DFT results

intermetallic Au2CuIn4 (space group R-3m, no. 166) by DFT (PBEsol) -> formation energy -0.2 eV atom⁻¹
AlAsO4 (space group Cmcm, no. 63) by RPA@r²SCAN -> formation energy -2.3 eV atom⁻¹ [observed: AlAsO4 (P3121): formation enthalpy = -1431.1 kJ/mol, or -2.4721 eV/atom (298.15 K)]
zirconium titanium tin sulfide (ZrTiSnS6) (space group R-3, no. 148), R-3 order with 0% unlike pairs by r²SCAN+D3(BJ) -> formation energy -1.3 eV atom⁻¹
thallium chromium fluoride (TlCrF6) (space group R-3, no. 148), -0.75% biaxial strain in the (0001) plane by r²SCAN+rVV10 -> magnetic moment per atom 0.4 Bohr magnetons per atom
intermetallic TaW7 (space group Immm, no. 71) by EAM (force field) -> frequency of the lowest Γ-point optical mode (negative values denote imaginary frequencies) 88.18 cm^-1
sodium manganese bismuth oxide (Na3Mn2BiO6) (space group C2, no. 5), +0.75% biaxial strain in the (001) plane by r2SCAN meta-GGA -> electron effective mass m* 1.80 m0
Ag3BiO4 (space group Amm2) by AM05 -> electronic DOS in a window of about ±0.4 eV centered on the Fermi energy 0.556 states/eV per atom
intermetallic W2MoCo3 (space group Pmm2, no. 25) by r2SCAN meta-GGA -> longest Mo bond length in the first coordination shell 2.926 Å
Hg3S2Se (space group R3m, no. 160), on the lattice of Cd3S2Se by DFT (PBEsol) -> C44 11.42 GPa, isotropic Poisson ratio (VRH) 0.402, aggregate compressional wave velocity VP 3.210 km s⁻¹, polycrystalline transverse sound velocity 1.302 km s⁻¹, Debye temperature derived from elastic moduli 148.6 K
hafnium sulfide (Hf2S) (space group P63/mmc, no. 194), -1.6% uniaxial strain along [1-100] by DFT (PBEsol) -> E_strained − E_unstrained 2.713 meV atom⁻¹, axial stress under uniaxial loading (tensile positive) -2.571 GPa
La2STeH2 (space group P-3m1, no. 164) by DFT (PBEsol) -> C33 120.2 GPa, C44 56.04 GPa, isotropic Poisson ratio (VRH) 0.225, aggregate compressional wave velocity VP 4.814 km s⁻¹, polycrystalline transverse sound velocity 2.867 km s⁻¹, Debye temperature derived from elastic moduli 351.1 K
Cs4F3Br (space group Pmmm) by HSE06+BSE -> binding energy Eb of the lowest-energy direct exciton 1.000 eV, energy of the first bright exciton 4.802 eV, refractive index at 589 nm including excitonic effects 1.659
intermetallic ScMn2In4 (space group I4/mmm, no. 139) by HSE06 hybrid DFT (remark: without LO-TO splitting) -> highest-frequency Γ mode without LO–TO splitting 208 cm^-1
thorium thallium copper selenide (ThTlCuSe3) (space group Cmcm, no. 63) by Hartree-Fock -> strong optical absorption onset E_onset at 10 μm⁻¹ 8.172 eV, reflectance R at λ = 589 nm 12.66 %, refractive index at 589 nm 2.105, Im(ñ) at 589 nm 0.000, refractive index at 193 nm 2.494, Im(ñ) at 193 nm 0.000
molybdenum niobium tin sulfide (Mo2NbSnS8) (space group Amm2, no. 38), -0.8% uniaxial strain along [001] by HSE12 -> electronic DOS in a window of about ±0.4 eV centered on the Fermi energy 0.202 states/eV per atom
intermetallic LaPt2Zn2 (space group I4/mmm, no. 139) by WC -> electronic DOS in a window of about ±0.2 eV centered on the Fermi energy 0.449 states/eV per atom
TiMoCSi (space group R3m, no. 160), at 6 GPa by r2SCAN meta-GGA -> electronic DOS in a window of about ±0.2 eV centered on the Fermi energy 0.745 states/eV per atom, mean carrier speed at the Fermi energy 3.589 10⁵ m/s
Pd2Ni2GeTa (space group P4mm, no. 99) by HSE06 hybrid DFT -> electronic DOS in a window of about ±0.2 eV centered on the Fermi energy 0.239 states/eV per atom
intermetallic Ir8Ni (space group I4/mmm, no. 139), +2% biaxial strain in the (110) plane, other dimensions held by GFN1-xTB (tight binding) -> E_strained − E_unstrained 13.44 meV atom⁻¹, mean in-plane stress (negative in compression) 6.326 GPa
PbTlGeO3F (space group P-6m2, no. 187), at 15 GPa by SCAN0 -> calculated minimum direct band gap 4.473 eV
GeSnO2Br2 (space group P4mm, no. 99) by SCAN -> electronic DOS in a window of about ±0.2 eV centered on the Fermi energy 0.495 states/eV per atom
YIrFeB2 (space group I-4m2) by DFT-LDA -> calculated band-gap energy 0.0 eV
Heusler MnNi2Sb (space group Fm-3m, no. 225) by DFT (PBEsol) -> density ρ 9.164 g/cm3, mean nearest-neighbour distance 2.587 Å, length of lattice vector a 5.973 Å, mean distance between the antimony site and the 8 closest atoms 2.587 Å [observed: a = 6.004 Å (L21, 298 K)]
W2Ru4IrPt (space group P1) by HSE06 hybrid DFT -> electronic DOS in a window of about ±0.4 eV centered on the Fermi energy 0.318 states/eV per atom